{"compound": "Ne/h-BN (one atom on a free-standing monolayer with a single B vacancy)", "system": "at the transition state for passing through", "method": "r2SCAN+rVV10", "widening of the opening (mean in-plane move of the nearest B atoms away from the guest) [Å]": 0.04}